DFT-PBEsol predicts that Ti2HfC3 [I4/mmm] has a K_0 of 257 GPa.